ordered ScSe$_{0.5}$Te$_{0.5}$ in R3m by optPBE-vdW -> in-plane ρ$_{0}$ × λ (⊥ c) 22.48 10⁻¹⁶ Ω m², ρλ product along [001] 33.85 10⁻¹⁶ Ω m²
Ag$_{2}$Y$_{2}$Se$_{3}$S in Cm, at 2 GPa by DFT (r2SCAN) (remark: without LO-TO splitting) -> ω$_{max}$(Γ) 289 cm⁻¹
SnNi$_{2}$Ag in P4/mmm by r2SCAN+rVV10 -> mean atomic volume 14.2 Å³ per atom
Pb2TiNbO6 in P4/mmm by PET-OMat-S (machine-learned potential) -> compression modulus 173 GPa
K$_{4}$Na$_{2}$PBi in P$\bar{6}$m2 by PET-OMat-S (machine-learned potential) -> VRH shear modulus G 7.87 GPa, modulus of elasticity (Hill average) 19.94 GPa, single-crystal elastic constant C11 26.78 GPa, single-crystal elastic constant C12 12.09 GPa, single-crystal elastic constant C13 7.01 GPa, single-crystal elastic constant C33 23.78 GPa
InAuSc$_{2}$ in P4/mmm by BLYP (remark: doubtful) -> mean magnitude of the group velocity on the Fermi surface 3.129 10⁵ m/s
PbSi$_{5}$C$_{2}$ in Amm2 by PET-OMAD-S (machine-learned potential) (remark: without LO-TO splitting) -> ω$_{max}$(Γ) 749 cm⁻¹
Co2Cu2Al in I4/mmm by PET-OMat-S (machine-learned potential) -> single-crystal elastic constant C44 127.1 GPa, VRH Poisson's ratio 0.345, v$_{L}$ (polycrystal) 5.439 km/s, transverse acoustic velocity v$_{T}$ in polycrystalline form 2.643 km/s, Debye temperature derived from elastic moduli 391.1 K
Ni$_{2}$ZrLaGe$_{2}$ in P$\bar{3}$m1 by hybrid DFT (HSE06) -> minimum optical phonon frequency ω$_{min}$ at the Γ point (imaginary modes negative) 47.60 cm⁻¹
SrAu2Ga in C2/m, on the lattice of SrCu2Ga by PET-OMAD-S (machine-learned potential) -> minimum optical phonon frequency ω$_{min}$ at the Γ point (imaginary modes negative) 82.46 cm⁻¹
GaPS₂TeSe in P1, at the lattice parameters of AlPS₂TeSe by DFT (r2SCAN) (remark: without LO-TO splitting) -> ω$_{max}$(Γ) 508 cm⁻¹
MgInCu3Ag in R3m by DFT (PBEsol) -> mean atomic volume 15.2 Å³ per atom
SrAg2Se2 in P-3m1 by DFT (PBEsol) -> enthalpy of formation -0.86 eV atom⁻¹
Sc$_{3}$La$_{2}$P$_{4}$As in Imm2, +1.6% biaxial strain in the (010) plane by DFT (r2SCAN) -> electronic DOS in a window of about ±0.2 eV centered on the Fermi energy 0.075 states/eV per atom, E$_{strained}$ − E$_{unstrained}$ 7.018 meV per atom, avg. in-plane stress (+ = tension) 2.939 GPa
Sr$_{2}$GeO$_{4}$ in Ama2, -1% biaxial strain in the (010) plane by SevenNet-l3i5 (machine-learned potential) -> mean atomic volume 16.0 Å³ per atom
ordered Mo$_{0.5}$W$_{0.5}$S$_{3}$ in P4/n by DFT (PBEsol) (remark: doubtful: it relaxed to a cell whose proportions differ from the given one's by over 8%; without LO-TO splitting) -> ω$_{max}$(Γ) 547 cm⁻¹